First-principles data

optB88-vdW//rev-vdW-DF2 run on ligand dissociation MoO2(acac)* → acac* + MoO2* on the (110) facet of Mo, acac: acetylacetonate (remark: the same calculation in rev-vdW-DF2 missed its lab check; the barrier may be too low, as DFT didn't follow the whole path; an earlier saddle may be higher) finished: forward activation barrier from the adsorbed reactant = 0.58 eV
rev-vdW-DF2 run on reaction Ru(acac)2(CO)* → Ru(acac)2* + CO* on Ru(10-15), acac: acetylacetonate (remark: this method missed its lab check) finished: forward activation barrier from the adsorbed reactant = 0.01 eV